First-principles data

Crystal, Symmetry, Case, Functional, Remark, Result
gaseous Y(OH)3, -, name: trihydroxoyttrium, PBE0-D3(BJ)//ωB97X-D3(BJ), not checked against measurements, IP_vert 9.93 eV; adiabatic ionisation energy 9.45 eV
(01-12) face of α-AlF3 after addition of one AlF3 formula unit, -, "ligand transfer F* + HCl → Cl* + HF, which hands Cl to the added Al atom (originally bonded to 5 F), simulation cell with a 1.92 nm² cross-section parallel to the surface", HSE06-D3(BJ)//r²SCAN+rVV10, r2SCAN+rVV10 missed its lab check on barriers; a higher saddle may lie on the way; the barrier may be largely the molecule's release from another site, "activation barrier relative to the adsorbed state 1.57 eV; relative energy of the transition state, with the separated reactants as zero 0.61 eV; reverse barrier height referenced to the adsorbed products 0.58 eV"
amorphous In-Zn mixed oxide with a molar In-to-Zn ratio of 1:1, -, "O atom (bonded to 2 In and 2 Zn; 3.37 Å from the defect) at an O vacancy (charge +2; the missing O was bonded to 2 In and 1 Zn; nearest metals In at 2.0 Å, In at 2.1 Å, Zn at 2.8 Å, Zn at 3.3 Å and Zn at 3.5 Å)", DFT (r2SCAN), "such values missed their lab check; a learned potential made the glass; the sign means little, as η is near 1", ¹⁷O C_Q 2.60 MHz; asymmetry parameter of the nuclear quadrupole interaction 0.96
ordered Sc0.125Al0.875N, Cm, "C_Al, alloy with ordered site occupancy, 2a crystallographic site with 4 adjacent nitrogen atoms, 1.91 Å away on average, μi set to the energy per atom of each pure element", hybrid DFT (HSE06), not checked against measurements, formation energy ΔEf with the Fermi level at the center of the bandgap 6.50 eV; stable charge state q at midgap EF 1 e; formation energy at the VBM for charge state +1 3.81 eV; formation energy at the VBM for charge state -1 10.57 eV; formation energy at the VBM for charge state -2 15.58 eV; formation energy at the VBM for charge state -3 20.77 eV
amorphous In-Ga mixed oxide with a molar In-to-Ga ratio of 3:1, -, "O atom (of a hydroxyl; neighbours In at 2.17 Å (which has 5 O), In at 2.32 Å (6 O), In at 2.37 Å (6 O); H at 0.978 Å; 0.98 Å from the defect) at interstitial H (charge -1; as a hydroxyl; nearest metals In at 2.6 Å, In at 2.7 Å, In at 2.8 Å, In at 2.9 Å and In at 3.1 Å)", LAK on r²SCAN geometries, "such values missed their lab check; a learned potential made the glass; it may ionize in a larger cell; metals trap two of the electrons, and in HSE06 such forms are almost never as stable as charge +1", ¹⁷O C_Q -5.20 MHz; asymmetry parameter of the nuclear quadrupole interaction 0.26
"initially bare Si(100), with buckled dimers (p(2×2)), after adsorbing 13.5 Br per nm²", -, "reaction Br(g) → Br(surface), 1.18 nm² cell", RPBE//r²SCAN+rVV10, "r2SCAN+rVV10 missed its lab check on metals; a rebuilt layer, which a real surface needn't reach", mean reaction energy between zero coverage and this coverage -2.33 eV
"GaMe3 adsorbed on hydroxylated α-Al2O3(0001), with 15.3 bridging OH per nm²", -, 0.73 intact molecules per nm², r²SCAN+rVV10, not checked against measurements, adsorption energy E_ads (negative = exothermic) -1.20 eV
rutile TiO2, P42/mnm, "F on O's site, charge 0, spin 1/2, about Cs symmetry, nucleus: Ti with 5 O at 1.98 to 2.04 Å and 1 F at 2.08 Å, with the most spin", PBEsol on HSE06 geometries, "hardly checked against measurements for such a metal; much of the isotropic part may be the PAW potential's error; the orbital term is left out, and may be large", A_iso(⁴⁷Ti) 15.5 MHz
the gas-phase dissociative electron attachment e⁻ + GaHI → GaH + I⁻, -, -, B2GP-PLYP-D3(BJ)//ωB97X-D3(BJ), not checked against measurements, 0 K thermochemical limit for the reaction -1.13 eV
TiC, Fm-3m, "Ni diffusing by the vacancy mechanism, occupying the C lattice site, associated with a missing C atom", DFT (r2SCAN), not checked against measurements; activation energies built on it missed their lab check, "3D migration barrier 2.35 eV; maximum saddle-point energy of the dopant-moving jumps, with the lowest dopant–vacancy pair as zero 0.24 eV"
amorphous Si4O5N2, -, "one CO molecule, at one cell's bottleneck, in a ring of 7 Si, 1 N and 6 O atoms, centred 2 Å from the nearest atom of the undisturbed glass, closest contact C to N 2.20 Å", transition-state theory on r²SCAN+rVV10, "not checked against measurements; a learned potential made the glass; for the intact gas, which may also react with the glass; uncertain by an order of magnitude or more; a real film may be far more permeable", log10 of that cell's dilute-gas permeability in mol/(m s Pa) at 25 °C -57.7; log10 of that cell's dilute-gas permeability in mol/(m s Pa) at 200 °C -42.2; log10 of that cell's dilute-gas permeability in mol/(m s Pa) at 400 °C -34.4; log10 of that cell's dilute-gas permeability in mol/(m s Pa) at 900 °C -26.3
substitutional N on the O site in amorphous In-Ga-O (In:Ga = 1:1), -, averaged over sites, DD-PBE0, "a learned potential made the glass; not checked against measurements, and a related check on crystals missed", "reaction energy for filling the oxygen vacancy with ½N2 (charge state 0 → -1, Fermi level at the CBM, negative if favorable) -0.09 eV; reaction energy for filling the oxygen vacancy with ½N2 (charge state +2 → -1, Fermi level at the CBM, negative if favorable) -0.99 eV"